Simulation summary

We ran r²SCAN+D3(BJ) on InGa2Al3N6 (P31m) and found that its atomic volume is 11 Å³ per atom.
We ran SevenNet-0 (machine-learned potential) on CdZn5S6 (P3m1) and found that its G_Hill is 26.47 GPa, its polycrystalline Young's modulus (Hill) is 70.05 GPa, its elastic stiffness constant C11 is 103.7 GPa, its elastic stiffness constant C12 is 50.88 GPa, its elastic stiffness constant C13 is 42.48 GPa and its elastic stiffness constant C33 is 115.6 GPa.
When RbZnCl3 (P63/mmc) is calculated with DFT (PBEsol), the elastic stiffness constant C11 is 33.87 GPa, the elastic stiffness constant C12 is 12.01 GPa, the elastic stiffness constant C13 is 6.87 GPa, the elastic stiffness constant C33 is 54.14 GPa, the elastic stiffness constant C44 is -0.74 GPa and the ω_max(Γ) of the simulation cell is 272.3 cm⁻¹.
We ran DFT (PBEsol) on the (1 0 0) surface plane of Zr2N (P42/mnm) (8.1 Å thick film) and found that its surface energy σ is 2.6 J/m^2.
We ran DFT (PBEsol) on RuFe2Co2Ni (I4mm) and found that its atomic volume is 11 Å³ per atom.
When a neutral Te vacancy in In4TeSeS2 (P3m1) (under -1.5% of biaxial strain in the (0001) plane (on the ordered crystal's own axes), 32-atom cell, from the pure elements) is calculated with PET-OMAD-S+D3(BJ) (machine-learned potential), the formation energy is 1.2 eV.
We ran revTPSS on the (1 1 0) surface plane of AgInTe2 (I-42d) (9.1 Å thick film) (remark: doubtful: it includes the strain energy of another functional's geometry) and found that its surface energy σ is 0.2 J/m^2.
When the (11-20) surface plane of ordered In0.5Ga0.5Te (R-3m) (8.6 Å thick film) is calculated with DFT (r2SCAN), the VBM depth below vacuum is 5.2 eV.